Computed values

rev-vdW-DF2 run on Cu in place of one Ru atom 0.2 Å below the Ru/Si-terminated CsCl-type RuSi(110) surface (remark: this method missed its lab check on pure metals) finished: substitution energy (Cu taken from solid Cu, Ru returned to solid Ru) = 0.93 eV, segregation energy (from the like site 4.2 Å deep, negative if this site is favored) = -1.24 eV
DFT-PBEsol run on Si(100)-(2×1), with one H on each dimer atom, band of the symmetric C-H stretch of CH3 bonded to C (3 modes per cell) at the reacting site after the step Si-H* + Hf(NEtMe)4 → Si-Hf(NEtMe)3* + HNEtMe, 1.2 nm² cell (remark: not checked against measurements; the product may have lower forms; rough, from few k-points) finished: infrared intensity (per cell, summed over both in-plane directions) = 84 km/mol